r2SCAN+rVV10 run on wurtzite GaN co-doped with Zn (16.7% of cation sites) and Ge (16.7% of cation sites), zero stress, single Ga₃₂Zn₈Ge₈N₄₈ SQS, monodomain state finished: clamped-ion piezoelectric constant e33 = -0.86 C/m², internal-strain part of the piezoelectric constant e33 = 1.58 C/m², clamped-ion elastic constant C33 = 458 GPa
r2SCAN+rVV10 run on wurtzite GaN with Zn on 25% of the cation sites and W on 8.33% of the cation sites, stress-free, one quasi-random Ga32Zn12W4N48 cell, single domain (remark: the gap is narrow, which makes responses unsure) finished: clamped-ion piezoelectric constant e33 = -0.95 C/m², internal-strain part of the piezoelectric constant e33 = 1.70 C/m², clamped-ion elastic constant C33 = 433 GPa
r2SCAN+rVV10 run on w-AlN with Be at 12.5% of the metal sites and charge-balancing vacancies at 4.17% of the N sites, zero stress, single Al₄₂Be₆N₄₆ SQS, monodomain state finished: clamped-ion piezoelectric constant e33 = -0.38 C/m², internal-strain part of the piezoelectric constant e33 = 1.82 C/m², clamped-ion elastic constant C33 = 446 GPa
r2SCAN+rVV10 run on polar orthorhombic (Pca21) ZrO2 with Sc on 6.25% of the cation sites and compensating vacancies on 1.56% of the O sites, (111) film at -1% biaxial strain, one quasi-random Zr30Sc2O63 cell, single domain, axis 1 the long one and 3 along the polarization as counted from fluorite finished: clamped-ion piezoelectric constant e33 = 0.63 C/m², internal-strain part of the piezoelectric constant e33 = -2.19 C/m², clamped-ion elastic constant C33 = 429 GPa
r2SCAN+rVV10 run on Mg-substituted polar orthorhombic Hf₀.₅Zr₀.₅O₂ with Mg on 3.12% of cation sites and 1.56% of the O sites vacant to compensate it, (001) film with εxx = εyy = +3% in the film plane, one quasirandom Zr₁₆Hf₁₅MgO₆₃ supercell, monodomain, index 1 for the long axis, index 3 for the polarization direction relative to fluorite finished: clamped-ion piezoelectric constant e33 = 0.52 C/m², internal-strain part of the piezoelectric constant e33 = -2.88 C/m², clamped-ion elastic constant C33 = 403 GPa
r2SCAN+rVV10 run on Er-substituted polar orthorhombic HfO₂ with Er on 6.25% of cation sites and 1.56% of the O sites vacant to compensate it, (001) film with εxx = εyy = -2% in the film plane, one quasirandom Hf₃₀Er₂O₆₃ supercell, monodomain, index 1 for the long axis, index 3 for the polarization direction relative to fluorite finished: clamped-ion piezoelectric constant e33 = 0.62 C/m², internal-strain part of the piezoelectric constant e33 = -1.45 C/m², clamped-ion elastic constant C33 = 465 GPa
r2SCAN+rVV10 run on Ba,Mo-codoped polar orthorhombic HfO₂ (Pca2₁) with 6.25% Ba and 6.25% Mo on the cation sites, fully relaxed, one Hf₂₈Ba₂Mo₂O₆₄ special quasirandom structure (SQS), single-domain, x_1 along the long axis and x_3 along P, with P referenced to fluorite finished: clamped-ion piezoelectric constant e33 = 0.61 C/m², internal-strain part of the piezoelectric constant e33 = -2.94 C/m², clamped-ion elastic constant C33 = 437 GPa
r2SCAN+rVV10 run on wurtzite Al₀.₇₅Sc₀.₂₅N co-doped with Ca (2.08% of cation sites) and Hf (2.08% of cation sites), zero stress, single Al₃₄Sc₁₂HfCaN₄₈ SQS, monodomain state finished: clamped-ion piezoelectric constant e33 = -0.50 C/m², internal-strain part of the piezoelectric constant e33 = 2.73 C/m², clamped-ion elastic constant C33 = 379 GPa
r2SCAN+rVV10 run on polar orthorhombic Hf₀.₅Zr₀.₅O₂ (space group 29) with a cation-site Ti fraction of 6.25%, fully relaxed, one Hf₁₅Zr₁₅Ti₂O₆₄ special quasirandom structure (SQS), single-domain, x_1 along the long axis and x_3 along P, with P referenced to fluorite finished: clamped-ion piezoelectric constant e33 = 0.65 C/m², internal-strain part of the piezoelectric constant e33 = -2.45 C/m², clamped-ion elastic constant C33 = 440 GPa
r2SCAN+rVV10 run on polar orthorhombic (Pca21) HfO2 with Al on 6.25% of the cation sites and compensating vacancies on 1.56% of the O sites, (001) film at 0% biaxial strain, one quasi-random Hf30Al2O63 cell, single domain, axis 1 the long one and 3 along the polarization as counted from fluorite finished: clamped-ion piezoelectric constant e33 = 0.55 C/m², internal-strain part of the piezoelectric constant e33 = -1.98 C/m², clamped-ion elastic constant C33 = 461 GPa
r2SCAN+rVV10 run on wurtzite-structure AlN with 50% of its cation sites occupied by Sc, zero stress, single Al₂₄Sc₂₄N₄₈ SQS, monodomain state finished: clamped-ion piezoelectric constant e33 = -0.36 C/m², internal-strain part of the piezoelectric constant e33 = 4.31 C/m², clamped-ion elastic constant C33 = 317 GPa
r2SCAN+rVV10 run on polar orthorhombic (Pca21) Hf0.5Zr0.5O2 with Sr on 6.25% of the cation sites and compensating vacancies on 3.12% of the O sites, (001) film at 0% biaxial strain, one quasi-random Hf15Zr15Sr2O62 cell, single domain, axis 1 the long one and 3 along the polarization as counted from fluorite finished: clamped-ion piezoelectric constant e33 = 0.54 C/m², internal-strain part of the piezoelectric constant e33 = -2.01 C/m², clamped-ion elastic constant C33 = 413 GPa
r2SCAN+rVV10 run on wurtzite GaN with 16.7% Sc on the cation sublattice, the Sc atoms filling neighboring basal planes in turn, Ga₄₀Sc₈N₄₈ periodic cell, no epitaxial constraint, relaxed lattice, free of domain walls finished: clamped-ion piezoelectric constant e33 = -0.92 C/m², internal-strain part of the piezoelectric constant e33 = 1.78 C/m², clamped-ion elastic constant C33 = 412 GPa
r2SCAN+rVV10 run on polar orthorhombic (Pca21) ZrO2 with Ti on 18.8% of the cation sites, stress-free, one quasi-random Zr26Ti6O64 cell, single domain, axis 1 the long one and 3 along the polarization as counted from fluorite (remark: functionals disagree widely) finished: clamped-ion piezoelectric constant e33 = 0.66 C/m², internal-strain part of the piezoelectric constant e33 = -4.19 C/m²
r2SCAN+rVV10 run on polar orthorhombic (Pca21) Hf0.5Zr0.5O2 with La on 12.5% of the cation sites and compensating vacancies on 3.12% of the O sites, (001) film at 0% biaxial strain, one quasi-random Hf14Zr14La4O62 cell, single domain, axis 1 the long one and 3 along the polarization as counted from fluorite finished: clamped-ion piezoelectric constant e33 = 0.47 C/m², internal-strain part of the piezoelectric constant e33 = -1.02 C/m², clamped-ion elastic constant C33 = 417 GPa
r2SCAN+rVV10 run on wurtzite AlN co-doped with Ca (33.3% of cation sites) and V (16.7% of cation sites), zero stress, single Al₂₄Ca₁₆V₈N₄₈ SQS, monodomain state finished: clamped-ion piezoelectric constant e33 = -0.57 C/m², internal-strain part of the piezoelectric constant e33 = 1.34 C/m², clamped-ion elastic constant C33 = 329 GPa
r2SCAN+rVV10 run on Y,Nb-codoped polar orthorhombic ZrO₂ (Pca2₁) with 12.5% Y and 12.5% Nb on the cation sites, fully relaxed, one Zr₂₄Y₄Nb₄O₆₄ special quasirandom structure (SQS), single-domain, x_1 along the long axis and x_3 along P, with P referenced to fluorite finished: clamped-ion piezoelectric constant e33 = 0.65 C/m², internal-strain part of the piezoelectric constant e33 = -2.72 C/m², clamped-ion elastic constant C33 = 417 GPa
r2SCAN+rVV10 run on wurtzite AlN co-doped with Be (16.7% of cation sites) and Ge (16.7% of cation sites), zero stress, single Al₃₂Be₈Ge₈N₄₈ SQS, monodomain state finished: clamped-ion piezoelectric constant e33 = -0.52 C/m², internal-strain part of the piezoelectric constant e33 = 1.68 C/m², clamped-ion elastic constant C33 = 492 GPa
r2SCAN+rVV10 run on HfO₂ in the polar orthorhombic Pca2_1 phase, (101) film, 0% biaxial strain, single domain, axis 1 = long axis, axis 3 ∥ P (fluorite reference) finished: clamped-ion piezoelectric constant e33 = 0.62 C/m², internal-strain part of the piezoelectric constant e33 = -2.02 C/m², clamped-ion elastic constant C33 = 455 GPa
r2SCAN+rVV10 run on wurtzite AlN co-doped with Ca (16.7% of cation sites) and Ta (8.33% of cation sites), zero stress, single Al₃₆Ca₈Ta₄N₄₈ SQS, monodomain state finished: clamped-ion piezoelectric constant e33 = -0.48 C/m², internal-strain part of the piezoelectric constant e33 = 2.13 C/m², clamped-ion elastic constant C33 = 397 GPa
r2SCAN+rVV10 run on wurtzite AlN co-doped with Ca (8.33% of cation sites) and Ti (8.33% of cation sites), (0001) thin film under -2% biaxial strain, one quasirandom Al₄₀Ca₄Ti₄N₄₈ supercell, monodomain state finished: clamped-ion piezoelectric constant e33 = -0.60 C/m², internal-strain part of the piezoelectric constant e33 = 1.84 C/m², clamped-ion elastic constant C33 = 456 GPa
r2SCAN+rVV10 run on Lu,Ta-codoped polar orthorhombic HfO₂ (Pca2₁) with 6.25% Lu and 6.25% Ta on the cation sites, fully relaxed, one Hf₂₈Lu₂Ta₂O₆₄ special quasirandom structure (SQS), single-domain, x_1 along the long axis and x_3 along P, with P referenced to fluorite finished: clamped-ion piezoelectric constant e33 = 0.62 C/m², internal-strain part of the piezoelectric constant e33 = -2.01 C/m², clamped-ion elastic constant C33 = 452 GPa
r2SCAN+rVV10 run on wurtzite AlN with Zn on 8.33% of the cation sites and Ge on 8.33% of the cation sites, stress-free, one quasi-random Al40Zn4Ge4N48 cell, single domain finished: clamped-ion piezoelectric constant e33 = -0.49 C/m², internal-strain part of the piezoelectric constant e33 = 1.87 C/m², clamped-ion elastic constant C33 = 473 GPa
r2SCAN+rVV10 run on polar orthorhombic ZrO₂ (space group 29) with a cation-site Ti fraction of 6.25%, (001) film with εxx = εyy = +2% in the film plane, one quasirandom Zr₃₀Ti₂O₆₄ supercell, monodomain, index 1 for the long axis, index 3 for the polarization direction relative to fluorite finished: clamped-ion piezoelectric constant e33 = 0.60 C/m², internal-strain part of the piezoelectric constant e33 = -2.88 C/m², clamped-ion elastic constant C33 = 410 GPa
r2SCAN+rVV10 run on wurtzite GaN co-doped with Sr (4.17% of cation sites) and Zr (4.17% of cation sites), zero stress, single Ga₄₄Sr₂Zr₂N₄₈ SQS, monodomain state finished: clamped-ion piezoelectric constant e33 = -0.87 C/m², internal-strain part of the piezoelectric constant e33 = 1.85 C/m², clamped-ion elastic constant C33 = 424 GPa
r2SCAN+rVV10 run on wurtzite-structure ZnO with 58.3% of its cation sites occupied by Mg, zero stress, single Mg₂₈Zn₂₀O₄₈ SQS, monodomain state finished: clamped-ion piezoelectric constant e33 = -0.34 C/m², internal-strain part of the piezoelectric constant e33 = 1.94 C/m², clamped-ion elastic constant C33 = 277 GPa
r2SCAN+rVV10 run on wurtzite GaN doped with Si (12.5% of cation sites), charge-compensated by cation vacancies (4.17% of cation sites), zero stress, single Ga₄₀Si₆N₄₈ SQS, monodomain state finished: clamped-ion piezoelectric constant e33 = -0.79 C/m², internal-strain part of the piezoelectric constant e33 = 1.61 C/m², clamped-ion elastic constant C33 = 481 GPa
r2SCAN+rVV10 run on polar orthorhombic (Pca21) ZrO₂ with 12.5% Ge on the cation sites, the dopants filling adjacent cation planes in turn, normal to the a axis, at zero stress, Zr₂₈Ge₄O₆₄ supercell without domain walls, tensor axes: 1 long axis, 3 along P (P = 0 in fluorite) finished: clamped-ion piezoelectric constant e33 = 0.53 C/m², internal-strain part of the piezoelectric constant e33 = -2.06 C/m², clamped-ion elastic constant C33 = 425 GPa
r2SCAN+rVV10 run on polar orthorhombic (Pca2_1) ZrO₂, Gd on 12.5% of cation sites, Si on 6.25% of cation sites, compensating O vacancies on 3.12% of O sites, fully relaxed, one Zr₂₆Gd₄Si₂O₆₂ special quasirandom structure (SQS), single-domain, x_1 along the long axis and x_3 along P, with P referenced to fluorite (remark: the polar phase is strongly distorted; functionals disagree widely) finished: clamped-ion piezoelectric constant e33 = 0.48 C/m², internal-strain part of the piezoelectric constant e33 = -0.98 C/m²
r2SCAN+rVV10 run on polar orthorhombic (Pca21) Hf0.5Zr0.5O2 with Gd on 6.25% of the cation sites and compensating vacancies on 1.56% of the O sites, (001) film at -3% biaxial strain, one quasi-random Hf15Zr15Gd2O63 cell, single domain, axis 1 the long one and 3 along the polarization as counted from fluorite (remark: functionals disagree widely) finished: clamped-ion piezoelectric constant e33 = 0.66 C/m², internal-strain part of the piezoelectric constant e33 = -1.48 C/m²
r2SCAN+rVV10 run on wurtzite-type AlN, (0001) thin film under +3% epitaxial strain, equal biaxial, single domain finished: clamped-ion piezoelectric constant e33 = -0.27 C/m², internal-strain part of the piezoelectric constant e33 = 2.40 C/m², clamped-ion elastic constant C33 = 414 GPa
r2SCAN+rVV10 run on wurtzite AlN co-doped with Be (25% of cation sites) and Ti (25% of cation sites), zero stress, single Al₂₄Be₁₂Ti₁₂N₄₈ SQS, monodomain state (remark: linear only in small strains) finished: clamped-ion piezoelectric constant e33 = -0.63 C/m², internal-strain part of the piezoelectric constant e33 = 3.42 C/m², clamped-ion elastic constant C33 = 411 GPa